monoclinic HfO2 (space group P2_1/c, No. 14), N at the O position complexed with Sn at the Hf position by HSE06 (remark: some electrons of N_O–Sn_Hf(-3) may be the host's own) => metastable (-3/-2) thermodynamic transition level above the valence band edge 4.83 eV, metastable (-3/-2) thermodynamic transition level below the conduction band edge 0.86 eV
monoclinic ZrO2 (space group P2_1/c, No. 14), Ga at the Zr position complexed with Mg at the Zr position by r2SCAN (remark: the host may rearrange around Ga_Zr–Mg_Zr(-1)) => metastable (-2/-1) thermodynamic transition level above the valence band edge 1.32 eV